First-principles data

C$_7$H$_5$Br$_2$NO$_2$ (space group P$\bar{1}$), uniaxial strain ε = +1% along [010] | HSE06+D3(BJ) (remark: doubtful) | electron effective mass 5.27 m_e
MgIn$_2$SiO$_6$ (space group R$\bar{3}$), cell parameters taken from MgY$_2$SiO$_6$ | r2SCAN meta-GGA | electron effective mass 0.31 m_e
ordered Cd$_{0.25}$Zn$_{0.75}$S$_{0.5}$Se$_{0.5}$ (space group Cmm2), cell parameters taken from PbZn$_3$S$_2$Se$_2$ | r2SCAN meta-GGA | electron effective mass 0.14 m_e
C$_3$H$_6$Cl$_6$Si$_3$ (space group P$\bar{1}$), 0.5 GPa | r2SCAN+D3(BJ) (remark: doubtful) | electron effective mass 2.54 m_e
pseudocubic Si3P4 (space group P-43m) | SCAN | electron effective mass 0.41 m_e
titanite-type CaGe$_2$O$_5$ (space group C2/c), [100], [010] shear strain component = +1.8% | DFT (PBEsol) | electron effective mass 0.34 m_e
C3H6N8O6 (space group P-1), at 1 GPa | rVV10 (remark: doubtful) | electron effective mass 8.91 m_e
PS$_3$F (space group Pc) | DFT-LDA | electron effective mass 1.84 m_e
C$_{20}$H$_{10}$N$_2$ (space group P$\bar{1}$), 4.5 GPa | non-SCC DFTB+LJ (tight binding) (remark: doubtful) | electron effective mass 8.28 m_e
ordered Cd$_{0.125}$Zn$_{0.875}$S$_{0.875}$Se$_{0.125}$ (space group P3m1) | PBEsol+D3(BJ) | electron effective mass 0.16 m_e
Rb$_2$CsNbO$_4$ (space group I$\bar{4}$2m), [001], [100] shear strain component = +3% | r2SCAN meta-GGA | electron effective mass 0.53 m_e
rhombohedral moly disulfide, [1$\bar{1}$00], [0001] shear strain component = +4.5% | v2-sregTM (remark: doubtful) | electron effective mass 0.65 m_e; vs experiment: MoS2 (P63/mmc): electron mass 0.85 m_e (approximate, electron-doped surface layer, density of order 1e13 cm-2, ARPES)
CH$_2$N$_4$ (space group P1) | HSE12s | electron effective mass 1.63 m_e
InS (indium(II) sulfide) (space group Pnnm), +1.5% uniaxial deformation along [001], cell otherwise fixed | TASK (remark: doubtful: a control may not isolate what it is meant to, or may not be quite as described) | electron effective mass 0.78 m_e; vs experiment: unstrained InS (orthorhombic, Pnnm): electron mass 0.4 m_e
Pb$_2$MgSe$_3$ (space group Immm), ε$_{biax}$ = +2% in the (001) plane | r2SCAN meta-GGA | electron effective mass 0.21 m_e
LuHfNO2 (space group Imma), at 2.5 GPa | r2SCAN meta-GGA | electron effective mass 0.44 m_e
SrZrP$_2$O$_8$ (space group P$\bar{3}$m1) | BEEF-vdW | electron effective mass 0.90 m_e
Al4B3P3As4 (space group R3m), +0.75% uniaxial strain along [0001] | r2SCAN meta-GGA | electron effective mass 0.32 m_e
rhombohedral Al4C3 (space group R-3m), +3.6% shear strain between [1-100] and [11-20] | DFT (PBEsol) (remark: doubtful) | electron effective mass 0.34 m_e
ordered GeSe$_{0.5}$Te$_{0.5}$, nanosheet, uniaxial ε = +3% along the shortest lattice translation | HSE12s | electron effective mass 0.10 m_e
Ca$_3$SeO$_6$ (space group R$\bar{3}$) | HSE06 hybrid DFT | electron effective mass 0.60 m_e
Li$_2$TiBr$_6$ (space group P$\bar{3}$1m), cell parameters taken from Li$_2$HfBr$_6$ | HSE06+D3(BJ) (remark: doubtful) | electron effective mass 3.29 m_e
HgZn$_6$Se$_7$ (space group R3m) | mTASK | electron effective mass 0.17 m_e
PbCuF$_4$ (space group C2/m) | optPBE-vdW (remark: doubtful) | electron effective mass 2.13 m_e